Within r²SCAN, TiCoRhSi [Cmmm] (+1% (001) biaxial strain) is found to have a maximum first-shell bond length around titanium of 2.864 angstrom and an out-of-plane strain ε_⊥ for the (001) orientation of -0.623 %.